Simulation summary

With r2SCAN meta-GGA, we obtain for ZrTi5N6 (C2/m) (-1% biaxial strain in the (001) plane) a volume of 9.9 Å3/atom.
Calculations on Fe3Co2Ni (P4/mmm) with DFT (PBEsol) yield a D(E) averaged from about 0.2 eV below to about 0.2 eV above E_F of 1.096 states/eV per atom, a DOS spin polarization near E_F of -71.48 % and a maximum site-projected spin moment of 2.786 μB.
Calculations on ZnHg4CdS6 (Cm) with Stillinger-Weber (force field) yield a lowest zone-center optical phonon frequency (negative if imaginary) of 61.03 1/cm.
With HSE06@PBE, we obtain for In4TeSeS2 (Pm) (biaxially strained by -1.5% in the (001) plane) a theoretical band-gap energy of 0.77 eV.
Calculations on CuAu-ordered Ga2PAs (biaxially strained by +1% in the (001) plane) with DFT (PBE) (remark: doubtful) yield a low-frequency dielectric constant of 15.7.
Calculations on TiSiO4 (Cmmm) (biaxially strained by -1% in the (001) plane) with DFT (PBE) yield a maximum distance from O to its first-shell neighbors of 1.994 Å and a strain along the (001) plane normal of 0.592 %.
Calculations on Ti3Al5 (Pmmm) with r2SCAN meta-GGA yield a D(E) averaged from about 0.2 eV below to about 0.2 eV above E_F of 0.523 states/eV per atom.
Calculations on TaSTe (F-43m) with PET-OMat-S (machine-learned potential) yield a volume of 24.8 Å3/atom.